Simulation summary

r2SCAN with HSE06 band edges gives Pt vacancy in AgPtO2 (P2/m) (site 1d at 0.5 0 0, in equilibrium with the phases into which the crystal would decompose) (remark: further charges may be stable) a formation energy for EF in the middle of the band gap of 1.59 eV.
r2SCAN meta-GGA gives a (10-10)-oriented surface of NbCrGe (No. 189) (outermost layer Nb, subsurface Ge) a γ_surf of 2.41 J m-2.